Computed values

In6GaAs6Sb [Cm, No. 8], Si replacing As (Si_{As}) (site 2 of 6), 1 out of 18 by PBEsol (remark: doubtful: it includes the strain energy of another functional's geometry) => substitution energy 1.39 eV